crystal & symmetry & case & theory & remark & magnetic moment [μB/atom] & expt. \\
\hline
rhombohedral AlO$_{3}$Ti & R3c & - & HSE03 & - & 0.20 & - \\
monoclinic CoFe$_{3}$Ni$_{4}$ & Pm & - & PBEsol & - & 1.43 & - \\
rutile CrO2 & P42/mnm & - & PBEsol & - & 0.67 & saturation moment per atom 0.69 μB (rutile) \\
CoNiSi2 & Pmm2 & (110) surface, 4.3 Å film & LDA & - & 0.00 & - \\
tetragonal Ba$_{2}$FeO$_{6}$Ta & P4/mmm & - & r2SCAN & not the ground state & 0.47 & - \\
C38-type AlGeMn & - & (100) surface plane, 9.7 Å film & PBE & - & 0.79 & - \\
hexagonal AsFe$_{6}$P$_{2}$ & P-6 & - & PBE & - & 1.02 & - \\
monoclinic C$_{2}$CoN$_{2}$S$_{2}$ & C2/m & - & HSEsol & - & 0.14 & - \\
L10 FePt & P4/mmm & (110) surface, 9.5 Å film & LDA & - & 1.62 & - \\
orthorhombic AlF$_{5}$Fe & Immm & - & LDA & - & 0.57 & - \\
W & - & film with its surfaces parallel to the (110) planes, about 11 Å thick, with Ti for the outermost W & PBE & - & 0.23 & - \\
1T-Te$_{2}$V & - & two-dimensional (2D) nanosheet, 1 layer & LDA & - & 0.20 & - \\